Computed values

When Ge (Fd-3m) with V on 0.781% of the Ge sites (3.4×10²⁰ cm⁻³) (periodic array of neutral dopants, at the undoped r2SCAN lattice, no spin-orbit coupling, conduction band edge taken at L) is calculated with TASK on r²SCAN geometries (remark: the same calculation in HSE06 missed its lab check; the band edge that is followed isn't the host's outermost in this method), the calculated doped-minus-undoped band gap difference using the host-like band edges is 0.080 eV.
When substitutional mercury on the germanium site (HgGe) in rutile GeO2 (P4_2/mnm, #136) (net spin 1 μB at charge +1 and 2 μB at charge 0) is calculated with HSE, the transition level ε(1+/0) measured from the VBM is 0.53 eV and the transition level ε(1+/0) measured down from the CBM is 3.24 eV.